Calculated properties

Calculations on the reaction Rh(cod)(Cp)* → Rh(Cp)* + cod* on Rh(211) precovered with 7.3 CO per nm² (1.78 nm² cell, cod: 1,5-cyclooctadiene) with optB88-vdW//rev-vdW-DF2 (remark: the same calculation in rev-vdW-DF2 missed its lab check on clean surfaces' barriers; the barrier may be far too high, as the path may not begin at the reactant's lowest pose; DFT didn't follow the whole path; the clean surface's value is doubtful) yield a TS energy shift, covered minus clean surface, gas-referenced of 1.82 eV. With r²SCAN+rVV10//rev-vdW-DF2, we obtain for HCOOH* → COOH* + H* on Cp-precovered Ru(0001) (1.9 Cp/nm²) (1.59 nm² surface supercell) (remark: the same calculation in rev-vdW-DF2 missed its lab check on clean surfaces' barriers; the clean surface's cell may differ in width; the top lies below the separated reactants or products) a TS energy shift, covered minus clean surface, gas-referenced of 0.03 eV.